Q: What does HSE06 give for the (101) surface of Co2Al3 (I4/mmm) (8.6 Å film) (remark: doubtful)?
A: The work function φ is 4.11 eV.

Task: estimate the rVV10 result for a two-dimensional (2D) nanosheet of ClErH (R3̄m, No. 166) (2 layers thick).
Answer: work function φ 4.52 eV

Q: What does PBEsol give for a (100)-cut slab of CaFe₂PSi (ca. 8 Å thick, outermost calcium exchanged for yttrium) (remark: doubtful: the cells may differ in a second way, such as a distortion that only some of them made, so their differences needn't come from the stated change)?
A: The work function φ is 4.29 eV.

Task: estimate the vdW-DF2 result for a (110)-oriented surface of ordered IrIn₀.₂Ga₀.₈ (P4/mmm, No. 123) (d_slab = 8.5 Å).
Answer: work function φ 4.93 eV

Q: What does LDA give for the (010) surface of V3Al (Cmmm) (8.5 Å film)?
A: The work function φ is 4.77 eV.

Task: estimate the r2SCAN result for a (112̄0)-oriented surface of CHf₂Pb (P6₃/mmc, No. 194) (d_slab = 5.0 Å).
Answer: work function φ 3.49 eV

Task: estimate the TM result for a (010)-oriented surface of HfNiP (Pnma, No. 62) (d_slab = 7.3 Å).
Answer: work function φ 4.18 eV

Q: What does PBEsol give for a (110)-oriented surface of AgLaYZn (F4̄3m, No. 216) (d_slab = 7.7 Å)?
A: The work function φ is 3.18 eV.

Task: estimate the AM05 result for a (010)-oriented surface of AgBiSr (Pnma, No. 62) (d_slab = 9.9 Å).
Answer: work function φ 3.07 eV

Q: What does HSE06 give for a (101̄0)-cut slab of Ir₃Ti₄ (roughly 13 angstroms thick)?
A: The work function φ is 3.72 eV.

Task: estimate the MS-B86bl result for a (110)-oriented surface of Nb₅Ru₃ (P4/mmm, No. 123) (d_slab = 11.2 Å).
Answer: work function φ 4.11 eV

Q: What does HSE12s give for the (010) surface of Pd2Au3Sn2 (C2/m) (5.2 Å film)?
A: The work function φ is 4.66 eV.